formula  system  functional  remark  segregation energy from its most stable site in bulk Cu (negative if bound) (most stable site) [eV]
Ag solute at the Σ13(320)[001] symmetric tilt grain boundary of fcc Cu  solute concentration per unit boundary area: 1.45 nm⁻²  DFT (PBEsol)  the same calculation in r2SCAN missed its lab check  -0.65